Computed values

r2SCAN+rVV10 run on amorphous MoO3 surface bearing 4.1 OH groups per square nanometer, a model of the native oxide on Mo metal, reaction Ru(EtCp)2 → C14H17Ru* + H* (by C-H scission; Ru(EtCp)2 = bis(ethylcyclopentadienyl)ruthenium) at a full inhibitor layer of acetic acid (bound by AcOH + OH* → C2H3O2* + H2O; 4.1 per nm²), less one molecule per cell,, supercell area of 1.46 nm² (remark: not checked against measurements; a structure isn't fully relaxed; one patch of a glass that a learned potential made; the reference layer relaxed to a lower form) finished: reaction energy with the products still adsorbed, referenced to the separated reactants = -0.49 eV
rev-vdW-DF2//r2SCAN+rVV10 run on amorphous HfO2 with 6.7 OH/nm², reaction O-[C6H12BO2]* + HfCl4 → O-HfCl3* + [C6H12BO2]Cl at a full inhibitor layer of pinacolborane (bound by HBpin + H* → BC6H12O2* + H2; 3.3 per nm²), supercell area of 1.19 nm² (remark: not checked against measurements; a surface atom is drawn up, over an unknown barrier; includes a rearrangement of the surface; one patch of a glass that a learned potential made; other bonds change too) finished: reaction energy with the products still adsorbed, referenced to the separated reactants = 0.01 eV, overall reaction energy, separated reactants to separated products = -0.03 eV
optB88-vdW//r2SCAN+rVV10 run on amorphous Si3N4 with 4.3 NH2 and 4.3 NH per nm², reaction [C9H21NO3Si]H* + HfCl4 → [C9H21NO3Si]HfCl3* + HCl at a full inhibitor layer of (3-aminopropyl)triethoxysilane (bound by APTES → SiC9H22NO3* + H*; 1.7 per nm²), 1.16 nm² cell (remark: not checked against measurements; its edge-sharing tetrahedra may be unusually reactive; one patch of a glass that a learned potential made; the reference layer relaxed to a lower form; the slab has a lower form) finished: overall reaction energy, separated reactants to separated products = 0.06 eV
r2SCAN+rVV10 run on amorphous SiO2 with 4.1 OH/nm², reaction [C6H5O3P]H* + Ru(EtCp)2 → [C6H5O3P]Ru(EtCp)* + EtCpH (Ru(EtCp)2 = bis(ethylcyclopentadienyl)ruthenium) at a full inhibitor layer of phenylphosphonic acid (bound by PhPO3H2 + OH* → PC6H6O3* + H2O; 3.4 per nm²), less one molecule per cell,, supercell area of 1.45 nm² (remark: not checked against measurements; one patch of a glass that a learned potential made; the slab has a lower form) finished: reaction energy with the products still adsorbed, referenced to the separated reactants = 0.40 eV
optB88-vdW//r2SCAN+rVV10 run on bare TiN(100) surface, reaction AlH3(NMe3) → AlH2(NMe3)* + H* (AlH3(NMe3) = trihydrido(trimethylamine)aluminium), supercell area of 1.16 nm² (remark: not checked against measurements; its electronic state is in doubt) finished: reaction energy with the products still adsorbed, referenced to the separated reactants = -1.05 eV
HSE06-D3(BJ)//r2SCAN+rVV10 run on amorphous Al2O3 with 7.2 × 10¹⁴ F atoms/cm², reaction Ru(tmm)(CO)3 → Ru(tmm)(CO)2* + CO (Ru(tmm)(CO)3 = tricarbonyl(trimethylenemethane)ruthenium) at a full inhibitor layer of aniline (bound by aniline → aniline*; 0.9 per nm²), supercell area of 1.11 nm² (remark: not checked against measurements; one patch of a glass that a learned potential made; the slab has a lower form) finished: reaction energy with the products still adsorbed, referenced to the separated reactants = 0.82 eV, overall reaction energy, separated reactants to separated products = 1.07 eV
rev-vdW-DF2//r2SCAN+rVV10 run on bare (110) face of tungsten, reaction [C6H6N]* + TaCl5 → Cl* + [C6H6N]TaCl4* at a full inhibitor layer of aniline (bound by aniline → C6H6N* + ½ H2; 2.7 per nm²), supercell area of 1.48 nm² (remark: not checked against measurements) finished: reaction energy with the products still adsorbed, referenced to the separated reactants = -1.11 eV
optB88-vdW//r2SCAN+rVV10 run on bare Cu(111), reaction RuO4 → RuO4* (between the inhibitors) at a full inhibitor layer of butyltrihydroxysilane (bound by Si(nBu)(OH)3 → SiC4H11O3* + ½ H2; 5.4 per nm²), less one molecule per cell,, 1.48 nm² cell (remark: not checked against measurements; the inhibitors move aside, over an unknown barrier; the reference layer relaxed to a lower form) finished: reaction energy with the products still adsorbed, referenced to the separated reactants = -1.25 eV
optB88-vdW//r2SCAN+rVV10 run on bare (110) face of molybdenum, reaction Mo(CO)6 → Mo(CO)5* + CO* at a full inhibitor layer of acetic acid (bound by AcOH → C2H3O* + O* + ½ H2; 3.9 per nm²), supercell area of 1.54 nm² (remark: not checked against measurements; other bonds change too) finished: reaction energy with the products still adsorbed, referenced to the separated reactants = -1.04 eV
r2SCAN+rVV10 run on bare Ru(0001), reaction SiC4H10* + SiC4H9* + H* → Si2C4H11* + C4H9* at a full inhibitor layer of butylsilane (bound by SiH3(nBu) → SiC4H10* + H2; 6.3 per nm²), 1.57 nm² cell (remark: this method missed its lab check on layers' densities and losses; the products may lie far above their lowest places) finished: ΔE_rxn to the adsorbed products = 2.08 eV
rev-vdW-DF2//r2SCAN+rVV10 run on hydroxylated monoclinic ZrO2(-111), with 4.5 bridging OH per nm², carrying the product of O-H* + Ru(dmpd)2 → O-Ru(dmpd)* + Hdmpd, reaction Ru(dmpd)* + H2 → RuH* + Hdmpd, supercell area of 1.33 nm² (remark: not checked against measurements; a structure isn't fully relaxed; the precursor's own reaction is doubtful) finished: overall reaction energy, separated reactants to separated products = 3.17 eV, gaseous product desorption energy = 2.98 eV
rev-vdW-DF2//r2SCAN+rVV10 run on H-terminated Si0.5Ge0.5(100)-(2×1) (one H per dimer atom), reaction PH2(tBu) → PH(tBu)* + H* (PH2(tBu) = (tert-butyl)phosphine), supercell area of 1.22 nm² (remark: not checked against measurements; one random arrangement of the alloy) finished: reaction energy with the products still adsorbed, referenced to the separated reactants = -0.40 eV